Simulation summary

| formula | space group | system | functional | remark | result |
|---|---|---|---|---|---|
| SnGe12Si3 | Pm | neutral missing Si atom (site 3 of 3), 32-atom supercell, referenced to the pure elements | HSE | - | ΔEf 1.69 eV |
| vacancy-ordered double perovskite K2TiCl6 | Fm-3m | (111) surface, 11.2 Å film | HSE | - | E_vac − E_VBM 7.72 eV |
| Ti8O15 | P-1 | N-for-O substitution (site 14 of 15), site fraction 1/30 | LDA | doubtful: it includes the strain energy of another functional's geometry | substitution energy 2.69 eV |
| Sn3TiSr | P63/mmc | Nb-for-Ti substitution, site fraction 1/6 | HISS | - | average DOS within approximately ±0.4 eV of the Fermi level 0.364 states/eV per atom |